orthorhombic La3BiCu2O8 (#38) by r2SCAN => net magnetization 0.00 μB per atom